First-principles data

delafossite AgTaN2 (R-3m), +1% biaxial strain in the (11-20) plane / PET-MAD-S 1.6 (machine-learned potential) / volume: 13.7 Å³ per atom
ZnSn2MgO4 (P3m1, #156) / DFT (PBEsol) / calculated band gap: 0.00 eV
PtReSb (F-43m, #216) / DFT (PBEsol) / density: 14.35 g/cm³ / mean distance to the nearest neighbour: 2.664 Å / lattice constant a: 6.153 Å / mean distance from the Re site to its 4 nearest neighbours: 2.664 Å
MgBe3O4 (I-42m, #121), (100) plane strained biaxially by -1% / DFT (r2SCAN) / lattice constant c: 7.721 Å / density: 3.052 g/cm³ / mean distance to the nearest neighbour: 1.687 Å / shortest distance from O to its first shell of neighbours: 1.648 Å / longest distance from O to its first shell of neighbours: 1.686 Å / strain normal to the (100) plane: 0.966 %